Computed values

We ran HSE06 ΔSCF on r²SCAN geometries on an O atom (neighbours Ga at 1.86 Å (which has 5 O), Ga at 2.05 Å (5 O), In at 2.13 Å (5 O); 1.92 Å from the defect) at an O vacancy (charge +2; the missing O was bonded to 3 Ga; nearest metals Ga at 1.8 Å, Ga at 2.1 Å, Ga at 2.3 Å, In at 2.8 Å and Ga at 3.3 Å) in a-InGaZnO (In:Ga:Zn = 1:4:1) (remark: not checked against measurements; a learned potential made the glass; includes a lasting rearrangement of the glass; without the cell's charged background, about 0.2 eV higher per unit of positive charge) and found that its core-level O 1s binding-energy shift (relative to its element's mean in the defect-free film) is -0.14 eV. When the reaction O-H* + SiMe3(OMe) → O-SiMe3* + MeOH (SiMe3(OMe) = methoxytrimethylsilane) on methyl-functionalized amorphous SiO2 (model of SiOCH) with 2.8 Si-CH3/nm² and 1.4 OH/nm² (1.45 nm² supercell, gas pressure 10 Pa) is calculated with transition-state theory on rev-vdW-DF2//r²SCAN+rVV10 (remark: this method missed its lab check on sticking probabilities; one patch of a glass that a learned potential made; the slab may have a lower form), the Arrhenius activation energy of the reaction from the adsorbed state (250 °C) is 1.35 eV, the log10 of the rate constant of the reaction from the adsorbed state in s⁻¹ (250 °C) is -1.3, the log10 of the reverse rate constant in s⁻¹ (250 °C) is -1.4 and the log10 of the reaction probability per collision (250 °C) is -12.3. We ran r²SCAN ΔSCF on r²SCAN+rVV10 geometries on an O atom (bonded to C, and to Ir of the surface; accepting an H bond from O) of intact adsorbed acetylacetone (enol) on pristine iridium (111) substrate (θ = 0.98 nm⁻²) (remark: not checked against measurements) and found that its core-level O 1s binding-energy shift (relative to O bonded to C in gaseous Hacac, after adding the adsorbate-free surface's work function) is -1.33 eV, its initial-state part of the O 1s shift (relative to O bonded to C in gaseous Hacac, after adding the adsorbate-free surface's work function) is 1.82 eV and its final-state (screening) part of the O 1s shift (relative to O bonded to C in gaseous Hacac, after adding the adsorbate-free surface's work function) is -3.15 eV. When a Ga atom (bonded to 4 O; 3.50 Å from the defect) at an O vacancy holding one H (charge -1; as H on metal; the missing O was bonded to 2 Ga and 1 Zn; nearest metals Ga at 1.8 Å, Ga at 1.9 Å, Zn at 2.4 Å, Zn at 3.1 Å and Zn at 3.3 Å) in low-density a-InGaZnO4 (ρ = 5.24 g/cm³) is calculated with HSE06 on r²SCAN geometries (remark: such values missed their lab check; a learned potential made the glass; metals trap two of the electrons, and in HSE06 such forms are almost never as stable as charge +1), the quadrupole coupling C_Q of ⁷¹Ga is -9.1 MHz. We ran ωB97M-V//ωB97X-D3(BJ) on gaseous AsCl2 (name: arsenic dichloride) and found that its change in the cation's energy on relaxing from the neutral's geometry is -0.15 eV. When bilayer HfSe2 in antiparallel alignment as it slides from the AbC AcB to the AbC BaC configuration (under 1 GPa of vertical compressive stress, atomic planes lettered upward, capitals mark anions) is calculated with optB86b-vdW (remark: not checked against measurements), the lattice constant (fixed at the lone layer's) is 3.728 Å, the change in the electrostatic potential step (vacuum above minus below) is -182.3 mV, the switchable 2D polarization (half the magnitude of the change in the vertical dipole per area) is 0.807 pC/m, the 2D elastic constant C11 of one layer is 73.1 N/m and the 2D elastic constant C12 of one layer is 13.6 N/m. When Mg_Ru at the (0001) I2 stacking fault in hexagonal Ru (space group #194) is calculated with RPBE on r²SCAN geometries (remark: not checked against measurements; the reference site may not be converged), the segregation energy (on the site nearest the fault plane, negative if bound) is -0.530 eV. We ran HSE06 + transition-state theory with r²SCAN prefactors on H at an interstitial site in amorphous Ga-Zn oxide (Ga:Zn = 1:2 at. ratio) (156-atom cell, configuration 1) (remark: a learned potential made the glass; the activation energy is too high, to judge by measurements) and found that its activation energy of the defect's diffusivity (charge +1, 100 to 400 °C) is 1.17 eV and its log10 of the diffusivity's Arrhenius prefactor in cm²/s (charge +1, 100 to 400 °C) is -2.1. When Ta4N5 (space group I4/m) (r2SCAN structure) is calculated with HSE06 + Boltzmann transport with a constant mean free path (remark: not checked against measurements), the transverse orbital magnetoresistance Δρ/ρ (averaged over three axes, with field times mean free path at 100 T nm) is 0.79 %, the transverse orbital magnetoresistance Δρ/ρ (averaged over three axes, with field times mean free path at 1000 T nm) is 30 %, the longitudinal orbital magnetoresistance Δρ/ρ (averaged over three axes, with field times mean free path at 100 T nm) is 0.15 % and the longitudinal orbital magnetoresistance Δρ/ρ (averaged over three axes, with field times mean free path at 1000 T nm) is 4.4 %. When a free-standing 0.51 nm thick (111) film of CoSi (space group P213) (8 atomic layers, unlike faces with the top one Co-terminated and cut 0.71 Å above the next Si layer) is calculated with PBEsol on rescaled r²SCAN geometries (remark: this method missed its lab check on elements' work functions), the work function (mean of the top and bottom faces) is 4.89 eV. When (dimethylamino)trimethylsilane adsorbed on (OH + H)/Si(100)-(2×1) (1 OH and 1 H per dimer, all OH on the same side of the row) (A = 1.18 nm² per cell) is calculated with r²SCAN+rVV10, the shortest distance from the molecule's N to the surface's H is 1.60 Å. We ran binary-encounter-Bethe (BEB) theory on Hartree-Fock orbitals with an ωB97M-V threshold on gaseous HfCl (name: hafnium monochloride) (remark: not checked against measurements; its ionization threshold is unsure; Hartree-Fock's electronic state may differ from DFT's) and found that its total electron-impact ionization cross section at 50 eV is 8.95 Å², its total electron-impact ionization cross section at 70 eV is 8.85 Å², its total electron-impact ionization cross section at 100 eV is 8.18 Å², its total electron-impact ionization cross section at 200 eV is 6.11 Å², its total electron-impact ionization cross section at 500 eV is 3.44 Å² and its total electron-impact ionization cross section at 1000 eV is 2.05 Å². When MoO2F2* + Si(CH3)3* → MoO2F* + SiF(CH3)3* on Mo(110) is calculated with harmonic transition-state theory on optB88-vdW//rev-vdW-DF2 (remark: the same calculation in rev-vdW-DF2 missed its lab check on barriers; a lower minimum lies just before the saddle; only an estimate, as no saddle converged; further bonds break past the saddle), the log10 of the forward rate constant in s⁻¹ (200 °C, per site at unit coverages) is -2.2, the log10 of the forward rate constant in s⁻¹ (300 °C, per site at unit coverages) is 0.6 and the log10 of the forward rate constant in s⁻¹ (400 °C, per site at unit coverages) is 2.6. When Br-substituted m-HfO2(-111), initially bare, with 5.3 O per nm² removed and 2 Br added for each (surface area of 1.31 nm² per cell) is calculated with r²SCAN+rVV10 (remark: a rebuilt layer, which a real surface needn't reach; from a provisional projection), the mean Br-Hf ICOHP (added Br bonded to 2 Hf) is -3.13 eV and the mean Br-Hf bond order ICOBI (added Br bonded to 2 Hf) is 0.53. When the reaction Mg(TMEDA)* + 2 Cl* → Mg vacancy + MgCl2(TMEDA)(g) (TMEDA = tetramethylethylenediamine) at a top Mg atom (originally bonded to 5 Cl) on MgCl2 (10-14) (surface area of 1.56 nm² per cell) is calculated with r²SCAN+rVV10 (remark: not checked against measurements), the desorption energy of the etch product is 2.61 eV. We ran LAK + Boltzmann transport with a constant mean free path on auricupride (Cu3Au) (crystal structure from r2SCAN) (remark: not checked against measurements) and found that its transverse orbital magnetoresistance Δρ/ρ (averaged over three axes, with field times mean free path at 100 T nm) is 2.4 %, its transverse orbital magnetoresistance Δρ/ρ (averaged over three axes, with field times mean free path at 1000 T nm) is 44 %, its longitudinal orbital magnetoresistance Δρ/ρ (averaged over three axes, with field times mean free path at 100 T nm) is 0.53 % and its longitudinal orbital magnetoresistance Δρ/ρ (averaged over three axes, with field times mean free path at 1000 T nm) is 9.7 %. We ran DFT-HSE06 on near-interfacial V_O with a neighboring 2 O → 2 N substitution in the a-SiO2/a-InGaZnO4 stack (model 2) (0.5 Å into the a-InGaZnO4 from interface 1) (remark: one site in one model; shallow levels aren't counted) and found that its stable charge with the Fermi level at the VBM of amorphous InGaZnO4 is 3 e and its stable charge with the Fermi level at the CBM of amorphous InGaZnO4 is 0.00 e. When gaseous AlH3(PH3) (name: trihydrido(phosphine)aluminium) is calculated with B2GP-PLYP-D3(BJ)//ωB97X-D3(BJ) (remark: not checked against measurements), the vertical ionization energy is 10.22 eV, the adiabatic ionization energy is 9.01 eV, the adiabatic electron affinity (the anion is in loosely held pieces) is 0.04 eV and the anion vertical detachment energy (the anion is in loosely held pieces) is 2.71 eV. When one Sr atom on free-standing monolayer h-BN with a V_B + 3 O complex (single B vacancy, 3 rim atoms replaced by O) is calculated with rev-vdW-DF2 on r²SCAN+rVV10 geometries (remark: not checked against measurements), the barrier to pass through the sheet from where it lands is 3.89 eV. When NaCl-type GaN with beryllium substituting for 6.25% of the cations and charge-balancing vacancies at 2.08% of the nitrogen positions (zero stress, one Ga45Be3N47 special quasirandom structure (SQS)) is calculated with DFT-r2SCAN (remark: not checked against measurements), the lattice constant a is 4.228 Å. We ran DFT-r2SCAN on Ti-substituted InGaZnO4 (R3m, 11.1% of the Ga sublattice, 1.4×10²¹ cm⁻³) (crystal with Ga and Zn segregated by layer, superlattice of neutral dopant atoms, dopant-free r2SCAN cell parameters) (remark: not checked against measurements) and found that its mean linear lattice strain if the cell were freed is 0.305 %, its lattice strain along c if the cell were freed is 0.254 %, its lattice strain perpendicular to c if the cell were freed is 0.330 %, its linear lattice strain per dopant density is 2.23 Å³ and its computed change in the band gap from the dopants' lattice strain alone is -0.034 eV. When tetragonal MoSi2 (space group #139) (C11b-type, [100] compression, transverse and shear stresses relaxed) is calculated with DFT-r2SCAN, the distance between the Si-Si neighbours that the load stretches most (at 0% compressive strain) is 2.575 Å, the distance between the Si-Si neighbours that the load stretches most (at 0.8% compressive strain) is 2.579 Å, the distance between the Si-Si neighbours that the load stretches most (at 2% compressive strain) is 2.584 Å, the distance between the Si-Si neighbours that the load stretches most (at 4% compressive strain) is 2.594 Å, the distance between the Si-Si neighbours that the load stretches most (at 6% compressive strain) is 2.606 Å and the distance between the Si-Si neighbours that the load stretches most (at 8% compressive strain) is 2.619 Å. When a Ga dangling bond (backed by two As and one O) with added H near the interface of Al2O3 on Ga-terminated GaAs(001) (0.7 Å beneath interface 1 in GaAs, upper cation-terminated (001) GaAs–Al2O3 interface) is calculated with DFT-HSE06 (remark: one site in one model; a lower structure may be missing; not checked against measurements), the binding energy (positive if bound) relative to a free H atom (charge 0 before and after) is 3.13 eV, the binding energy (positive if bound) relative to a free H atom (Fermi level at the VBM of GaAs) is 1.98 eV, the binding energy (positive if bound) relative to a free H atom (Fermi level at mid-gap of GaAs) is 2.61 eV and the binding energy (positive if bound) relative to a free H atom (Fermi level at the CBM of GaAs) is 3.00 eV. When the gas-phase insertion Al(CH3CH(CH3)O)(CH3)2 + SiH2 → Al(CH3CH(CH3)O)(SiH2CH3)(CH3) is calculated with r²SCAN-D4//ωB97X-D3(BJ), the reaction enthalpy at 298 K is -241.4 kJ/mol. We ran B2GP-PLYP-D3(BJ)//ωB97X-D3(BJ) on the gas-phase dissociative electron attachment e⁻ + CH2=C=O → CH2C + O⁻ (parent molecule: ketene) (remark: not checked against measurements) and found that its thermochemical threshold energy at 0 K is 5.96 eV. We ran PBEsol on HSE06 geometries on a regular Si-Si bond with added Cl (charge +1; 1.5 Å into the Si from the interface; nearest its centre are Si at 0.9 Å, Cl at 2.0 Å and Si at 2.0 Å) in a stack of (001)Si/SiO2 structure (model no. 2) (remark: atoms' shifts narrowly missed their lab check; one small model of the interface; the named bond stays whole, and another breaks) and found that its initial-state Si 2p binding-energy shift caused by the defect (one atom 0.9 Å from the defect's centre) is 0.89 eV, its initial-state Si 2p binding-energy shift caused by the defect (one atom 2.0 Å from the defect's centre) is 0.49 eV, its initial-state O 1s binding-energy shift caused by the defect (one atom 2.1 Å from the defect's centre) is 0.73 eV, its initial-state Si 2p binding-energy shift caused by the defect (one atom 3.1 Å from the defect's centre, the 3rd highest in value of 3 sorts there) is 0.33 eV, its initial-state Si 2p binding-energy shift caused by the defect (one atom 3.1 Å from the defect's centre, the 2nd highest in value of 3 sorts there) is 0.50 eV and its initial-state Si 2p binding-energy shift caused by the defect (one atom 3.1 Å from the defect's centre, the highest in value of 3 sorts there) is 1.36 eV. When the reaction [C4H9O3P]H* + MoO2Cl2 → [C4H9O3P]MoOCl2(OH)* at a full inhibitor layer of butylphosphonic acid (bound by BuPO3H2 → PC4H10O3* + ½ H2; 5.6 per nm²) on bare TiN(100) surface (1.78 nm² supercell, gas pressure 10 Pa) is calculated with transition-state theory on rev-vdW-DF2//r²SCAN+rVV10 (remark: not checked against measurements; a higher saddle may lie on the way; the product can fall back, so it assumes a further step that takes 1 s; with estimated vibrations), the log10 of the net rate per site in s⁻¹, ignoring competing reactions (250 °C) is -39.1, the log10 of the net rate per site in s⁻¹, ignoring competing reactions (400 °C) is -33.8 and the log10 of the net rate per site in s⁻¹, ignoring competing reactions (550 °C) is -30.4. When gaseous Ru(chd) (name: (1,3-cyclohexadiene)ruthenium) is calculated with ωB97M-V without VV10//ωB97X-D3(BJ), the dipole moment is 2.26 D. When hexagonal WRh3 (space group #194) is calculated with PBEsol + Boltzmann transport (remark: the same calculation in r2SCAN missed its lab check), the phonon-limited resistivity at 373 K (along a) is 25.9 μΩ cm, the phonon-limited resistivity at 373 K (along c) is 21.5 μΩ cm and the phonon-limited resistivity at 373 K (averaged over directions) is 24.2 μΩ cm. When C2/m β-Ga2O3 with 4.17% Sb-for-Ga substitution (1.6×10²¹ dopants per cm³) (periodic supercell, dopant charge state q = 0, site next to 6 O, undoped r2SCAN cell parameters, site point group m, SOC not included) is calculated with LAK on r²SCAN geometries (remark: not checked against measurements; another form is close in energy, and other methods may prefer it), the shift on doping of the lowest level into which the valence band edge splits is -0.072 eV, the spectral weight of the lowest level into which the valence band edge splits is 13 %, the shift on doping of the second-lowest level into which the valence band edge splits is -0.017 eV and the spectral weight of the second-lowest level into which the valence band edge splits is 79 %. When Sn_Se point defect in unsupported puckered 2D SnSe is calculated with dielectric-dependent range-separated hybrid r²SCAN (remark: one charge is never the lowest in HSE06 (negative U); a charge is only barely stable; such values missed their lab check), the transition level above valence band (+1/0) is 0.59 eV, the transition level below conduction band (+1/0) is 1.60 eV and the transition level relative to the vacuum level (+1/0) is -4.49 eV. When Mo at a substitutional site (Mo_Ta) in cubic Ta (space group #229) is calculated with DFT-r2SCAN (remark: the same calculation in PBEsol missed its lab check), the isotropic principal value of the elastic dipole (positive if it expands the crystal) is -3.4 eV.